Crystal, Case, Theory, Remark, "log₁₀ of the equilibrium fractional surface coverage of the undissociated molecule at 250 °C, reactions excluded"
bare Mo(110), "Mo(CO)6 adsorbed on a full inhibitor layer of benzenethiol (bound by PhSH → C6H5S* + ½ H2; 2.0 per nm²), less one molecule per cell,, 1.54 nm² cell, gas at 10 Pa", transition-state theory on optB88-vdW//r2SCAN+rVV10, not checked against measurements; the adsorbed molecule has taken so much charge that it has all but reacted; with estimated vibrations, 0.0